DFT results

Within DFT-r2SCAN, the Ba-Ag compound BaAg2 [P6/mmm] is found to have an E_form of -0.29 eV/atom.